We ran MACE-MPA-0 (machine-learned potential) on HfZr2SiS8 [P-4m2] and found that its formation energy is -0.98 eV per atom.
When SiSn [Pmma] is calculated with PET-OMAD-S (machine-learned potential), the formation energy is 0.14 eV per atom.
We ran GGA-PBE on SrPbTi2O6 [P4/mmm] (-2.4% isotropic strain within the (001) plane) and found that its lattice constant a is 3.855 Å, its lattice constant c is 8.061 Å, its density is 6.742 g/cm³, its mean distance to the nearest neighbour is 2.105 Å, its shortest distance from Ti to its first shell of neighbours is 1.928 Å and its longest distance from Ti to its first shell of neighbours is 2.038 Å.
When Sr2ZrHfO6 [P4/mmm] is calculated with r²SCAN (remark: doubtful), the hole mass (harmonic mean over directions) is 1.261 m_e.